Computed values

tetragonal ZrO2:Sn (P42/nmc, Sn at 18.8% of cations), zero stress, one Zr26Sn6O64 special quasirandom structure (SQS) / r2SCAN+rVV10 / average dynamical charge of Sn, Born (transverse) 4.43 e / average dynamical charge of Zr, Born (transverse) 5.38 e / average dynamical charge of O, Born (transverse) -2.60 e